Calculated properties

| compound | symmetry | theory | remark | result |
|---|---|---|---|---|
| orthorhombic Ca2O4Sn | Pccn | r2SCAN shifted to the HSE06 gap | - | static index of refraction (electronic only) 1.85; electronic dielectric constant 3.42; refractive index at 589 nm 1.88; optical birefringence (λ → ∞) 0.019; 589 nm birefringence 0.019; Abbe number (νd) 40 |
| tetragonal La2MgO8RuSr2 | P4/mmm | r2SCAN | - | average volume per atom 13.6 Å3/atom |
| tetragonal AlAu4Ga3La2 | P-4m2 | r2SCAN | - | unscreened Drude plasma frequency ħω_p 4.94 eV; lowest bare plasma energy over all polarisations 4.16 eV; energy of the lowest plasmon mode 11.59 eV; Q_LSP (−ε′/ε″) at 633 nm 0.15; solar energy absorption of an opaque layer 39 %; luminous transmittance of a 10 nm thick film 27 % |
| tetragonal Cl10Mg3Tl4 | I4/mmm | r2SCAN+rVV10 | - | average Bader charge of Tl 0.79 e; average Bader charge of Mg 1.74 e; average Bader charge of Cl -0.84 e |
| monoclinic AuBrTe | P21/c | r2SCAN+rVV10 | - | calculated energy gap 1.18 eV |
| rhombohedral K3La3Se8Zr | R-3m | r2SCAN+rVV10 | - | electric field gradient (EFG) Vzz at potassium nuclei -1.25 ×10²¹ V/m²; K quadrupolar asymmetry parameter ηQ 0.18; absolute value of eQV_zz/h at the potassium nucleus 1.82 MHz; highest ν_NQR(K) 0.916 MHz; electric field gradient (EFG) Vzz at lanthanum nuclei 6.19 ×10²¹ V/m²; La quadrupolar asymmetry parameter ηQ 0.15 |
| hexagonal F6Ga3O6RbSe2 | P63mc | r2SCAN | - | conduction-band effective mass parallel to the ab plane 3.9 m_0; electron effective mass along the c axis 6.7 m_0 |
| Sr2Zn5Sn3 | P4mm | r2SCAN | - | imaginary part of the dielectric constant due to interband transitions at 0.5 eV 24; imaginary part of the dielectric constant due to interband transitions at 0.75 eV 26; imaginary part of the dielectric constant due to interband transitions at 1 eV 21; imaginary part of the dielectric constant due to interband transitions at 1.25 eV 21; imaginary part of the dielectric constant due to interband transitions at 1.5 eV 23; imaginary part of the dielectric constant due to interband transitions at 2 eV 24 |
| orthorhombic CaLa2Se4 | Cmcm | r2SCAN+rVV10 | - | electric field gradient (EFG) Vzz at calcium nuclei 2.60 ×10²¹ V/m²; Ca quadrupolar asymmetry parameter ηQ 0.60; absolute value of eQV_zz/h at the calcium nucleus 2.57 MHz; highest ν_NQR(Ca) 0.529 MHz; electric field gradient (EFG) Vzz at lanthanum nuclei -3.82 ×10²¹ V/m²; La quadrupolar asymmetry parameter ηQ 0.34 |
| cubic BMg2Pd6 | Fm-3m | r2SCAN | - | average volume per atom 14.5 Å3/atom |
| monoclinic Br8Cs3CuTl3 | C2/m | r2SCAN+rVV10 | - | conduction-band effective mass along b 31 m_0; electron effective mass in a direction tilted 4 degrees from the a axis 34 m_0 |
| orthorhombic IrMgSi2 | Cmcm | r2SCAN | - | imaginary part of the dielectric constant due to interband transitions at 3 eV 17; imaginary part of the dielectric constant due to interband transitions at 5 eV 10 |
| orthorhombic Cu3Er2S5Tl | Cmcm | HSE06 | 4f levels left out | calculated energy gap 2.31 eV |
| hexagonal CaGa9Mn2 | P6/mmm | r2SCAN | - | average volume per atom 17.6 Å3/atom |
| orthorhombic AsCoZr2 | Amm2 | r2SCAN | - | electric field gradient (EFG) Vzz at cobalt nuclei -1.59 ×10²¹ V/m²; Co quadrupolar asymmetry parameter ηQ 0.61; absolute value of eQV_zz/h at the cobalt nucleus 16.1 MHz; highest ν_NQR(Co) 3.32 MHz; electric field gradient (EFG) Vzz at arsenic nuclei -3.00 ×10²¹ V/m²; As quadrupolar asymmetry parameter ηQ 0.65 |
| monoclinic C6H8N2O3S | P21/c | r2SCAN+rVV10 | - | electron DOS effective mass 7.8 m_0; effective density of states for electrons at T = 300 K 5.5e+20 cm^-3; energy distance from the lowest conduction band to the next 0.00 eV; hole effective mass 6.5 m_0; valence band DOS mass 8.2 m_0; NV (300 K) 5.9e+20 cm^-3 |
| PuI2F | R3m | HSE06 | - | calculated energy gap 2.57 eV |
| rhombohedral As3RbZn4 | R-3m | r2SCAN shifted to the HSE06 gap | - | calculated onset–gap separation (E_onset − E_gap) 0.80 eV; direct-transition absorption onset at α = 10 × 10⁴ cm⁻¹ 1.87 eV; α_direct at λ = 589 nm 27 per μm; maximum theoretical PV efficiency for a 0.5-micrometer-thick absorber (direct absorption only) 13.4 % |
| monoclinic AgSr2 | C2/m | r2SCAN | - | stiffness matrix element C46 -0.9 GPa |
| monoclinic Ba2CrS6U | C2/m | r2SCAN | - | minimum Cr–S interatomic distance 2.40 angstrom; minimum U–S interatomic distance 2.58 angstrom; minimum Ba–S interatomic distance 3.17 angstrom |
| orthorhombic Au3Ca4In | Pmmm | r2SCAN | - | g(EF) 0.45 per eV per atom |
| Ga5P3Se3 | Pmm2 | r2SCAN shifted to the HSE06 gap | - | na(589 nm) 3.04; n (E ∥ b, λ = 589 nm) 3.07; nc(589 nm) 3.08 |
| trigonal BiCaO6Os | P-31c | r2SCAN | - | calculated width of the forbidden gap in the insulating spin sub-band 1.45 eV |
| triclinic Fe2Mn3O24P6Sb | P1 | r2SCAN+U | - | stiffness matrix element C24 6.3 GPa; stiffness matrix element C25 15.0 GPa; stiffness matrix element C26 -3.9 GPa; stiffness matrix element C34 0.4 GPa; stiffness matrix element C35 19.5 GPa; stiffness matrix element C36 4.0 GPa |
| monoclinic BrCuI | P21/c | r2SCAN+U+rVV10 | - | ⟨V_Bader⟩(Cu) 15.4 Å³; ⟨V_Bader⟩(I) 40.6 Å³; ⟨V_Bader⟩(Br) 31.6 Å³ |
| orthorhombic Ag2CuZn | Imm2 | r2SCAN | - | imaginary part of the dielectric constant due to interband transitions at 3 eV 3.6; imaginary part of the dielectric constant due to interband transitions at 5 eV 4.0 |
| Sr2RhTaO6 | Fm-3m | r2SCAN | - | rhodium 4d occupation number per atom 7.2; DOS-weighted average of E − E_VBM over occupied Rh 4d states -2.77 eV; tantalum 5d occupation number per atom 2.5; DOS-weighted average of E − E_VBM over occupied Ta 5d states -5.33 eV; oxygen 2p occupation number per atom 5.1; DOS-weighted average of E − E_VBM over occupied O 2p states -3.97 eV |
| monoclinic Fe3Li2O14P4 | P21/c | r2SCAN+U | - | ⟨V_Bader⟩(Li) 3.5 Å³; ⟨V_Bader⟩(Fe) 9.8 Å³; ⟨V_Bader⟩(P) 2.8 Å³; ⟨V_Bader⟩(O) 15.0 Å³ |
| cubic Sn3Yb | Pm-3m | r2SCAN | - | calculated energy gap 0.00 eV |
| Ta7S12 | C2/m | r2SCAN+rVV10 | - | net magnetic moment μ 0.00 μ_B/atom |
| monoclinic CoGa2GeO6 | C2/c | r2SCAN+U | - | stiffness matrix element C46 16.0 GPa |
| CdPb2O2At2 | C2/m | r2SCAN+rVV10 | - | electric field gradient (EFG) Vzz at cadmium nuclei -19.2 ×10²¹ V/m²; Cd quadrupolar asymmetry parameter ηQ 0.20; electric field gradient (EFG) Vzz at lead nuclei -30.8 ×10²¹ V/m²; Pb quadrupolar asymmetry parameter ηQ 0.68; electric field gradient (EFG) Vzz at oxygen nuclei -1.74 ×10²¹ V/m²; O quadrupolar asymmetry parameter ηQ 0.96 |